Fe3Co2 (0001) surface [R-3m], 12.3 Å slab | GGA-PBE | mean NN distance 2.393 Å | slab thickness between the outermost nuclei 11.12 Å | shortest nearest-neighbor distance 2.282 Å
karrooite (MgTi2O5) [Cmcm], (001) surface, 10.0 Å film | GGA-PBEsol | mean NN distance 1.840 Å | slab thickness between the outermost nuclei 8.956 Å | shortest nearest-neighbor distance 1.676 Å